First-principles data

Crystal, Space group, System, Theory, Remark, Surface energy per unit area [J m⁻²], measured
rhombohedral ordered Na₀.₅K₀.₅Cl, R-3m, "(11-20) surface plane, 8.5 Å thin film", PET-OMat-S (machine-learned potential), -, 0.24, -
B1 tantalum monocarbide, -, "(001) surface plane, 9.0 Å thin film", PET-OMat-S (machine-learned potential), -, 1.18, TaC (phase not stated): mean surface energy = 1.29 J/m² (1373 K)
rhombohedral In₂CTe, R3m, "(11-20) surface plane, 3.9 Å thin film", DFT (PBEsol), -, 0.48, -
CeFe2Si2, I4/mmm, "(101) surface, 3.6 Å film", DFT-LDA, doubtful, 2.42, -
chalcopyrite AgInSe2, I-42d, "(110) surface, 13.1 Å film", MS2, doubtful: it includes the strain energy of another functional's geometry, 0.30, -
TaNbAsP, Imm2, "(010) surface, 3.4 Å film", PET-OMat-S (machine-learned potential), -, 1.80, -
LaLuO3, P3m1, "(11-20) surface, 3.8 Å film", LAK, doubtful: it includes the strain energy of another functional's geometry, 1.06, -
TiNbGe4, F222, "(110) surface, 6.6 Å film", MACE-MPA-0 (machine-learned potential), -, 1.46, -
β-strontium disilicide, I4₁/amd, "(110) surface plane, 4.7 Å thin film", DFT (PBEsol), -, 0.74, -
monoclinic In₄P₂AsSb, Cm, "(010) surface plane, 6.6 Å thin film", r2SCAN meta-GGA, doubtful: it includes the strain energy of another functional's geometry, 0.61, -
C49 TiSi2, Cmcm, "(100) surface, 3.5 Å film", PET-OMat-S (machine-learned potential), -, 1.96, -
monoclinic LiSbSe₂, Cm, "(010) surface plane, 8.6 Å thin film", SevenNet-0 (machine-learned potential), doubtful, 0.11, -
hexagonal CrSr₃N₃, P6₃/m, "(0001) surface plane, 5.3 Å thin film", SevenNet-0 (machine-learned potential), -, 0.32, -
orthorhombic Ga₃AsSb₂, Cmc2₁, "(110) surface plane, 12.4 Å thin film", DFT (PBEsol), -, 0.50, -
monoclinic ordered HgSe₀.₂Te₀.₈, Cm, "(010) surface plane, 9.1 Å thin film", DFT (PBEsol), -, 0.17, -
CuPt-ordered In₀.₅Ga₀.₅P, -, "(11-20) surface plane, 8.0 Å thin film", DFT-LDA, doubtful: it includes the strain energy of another functional's geometry, 0.81, -
hexagonal ordered MgCl₁.₅Br₀.₅, P-6m2, "(11-20) surface plane, 6.5 Å thin film", PET-OMAD-S (machine-learned potential), -, 0.08, -
orthorhombic TiHfN, Pmn2₁, "(100) surface plane, 7.8 Å thin film", AM05, doubtful: it includes the strain energy of another functional's geometry, 2.79, -
orthorhombic titania (TiO₂), Pnma, "(010) surface plane, 7.5 Å thin film", DFT (PBE), doubtful: it includes the strain energy of another functional's geometry, 0.34, "TiO2 (rutile, P42/mnm): mean surface energy = 2.2 J/m² (anhydrous surface)"
Ru2Si, Pnma, "(100) surface, 5.2 Å film", DFT (PBEsol), -, 2.73, -
monoclinic AlIn₄P₂As₃, C2, "(100) surface plane, 18.7 Å thin film", SCAN, doubtful: it includes the strain energy of another functional's geometry, 0.93, -
cubic AgBa₂Sb, Fm-3m, "(110) surface plane, 11.8 Å thin film", PET-MAD-S 1.6 (machine-learned potential), -, 0.49, -
rhombohedral AlTa, R-3m, "(10-10) surface plane, 5.1 Å thin film", DFT (PBE), -, 1.82, -
Ru2GeSi, P21, "(100) surface, 9.5 Å film", PET-MAD-S 1.6+D3(BJ) (machine-learned potential), -, 2.41, -
RuNiGe2, P21, "(100) surface, 9.5 Å film", PET-OMat-S (machine-learned potential), -, 1.34, -
tetragonal BiY₂O₂, I4/mmm, "(101) surface plane, 3.7 Å thin film", DFT-LDA, doubtful: it includes the strain energy of another functional's geometry, 1.06, -
monoclinic Ga₃NPAs, Cm, "(010) surface plane, 3.7 Å thin film", DFT (PBEsol), -, 0.57, -
NbCo6Ge6, P6/mmm, "(10-11) surface, 7.5 Å film", DFT (PBE), doubtful: it includes the strain energy of another functional's geometry, 1.69, -
wurtzite AlN, P63mc, "(11-20) surface, 4.7 Å film", DFT (PBEsol), doubtful: it includes the strain energy of another functional's geometry, 2.47, -
monoclinic ordered Ga₀.₄Al₀.₆As, Cm, "(11-20) surface plane, 6.0 Å thin film", SCAN, doubtful: it includes the strain energy of another functional's geometry, 0.86, -
ZrTiGe2, Amm2, "(010) surface, 7.7 Å film", DFT (PBEsol), doubtful: it includes the strain energy of another functional's geometry, 1.76, -
InSb, Imm2, "(100) surface, 16.8 Å film", DFT (PBEsol), -, 0.43, -